First-principles data

* wurtzite GaN (P63mc), As on N's site next to Mn on Ga's site, charge -1, spin 5/2, about C3v symmetry, nucleus: Mn with 3 N at 2.05 Å and 1 As at 2.35 Å, part of the defect and with the most spin: DFT-HSE06 (remark: not checked against measurements) nuclear quadrupole coupling constant of ⁵⁵Mn 37.9 MHz, η 0.00
* rutile titania, Mn substituting for Ti (MnTi), charge +1, spin 2, about C1 symmetry, nucleus: Mn with 6 O at 1.86 to 1.96 Å, part of the defect and with the most spin: DD-PBE0 on HSE06 geometries (remark: not checked against measurements; a lower, rearranged state exists) nuclear quadrupole coupling constant of ⁵⁵Mn 10.3 MHz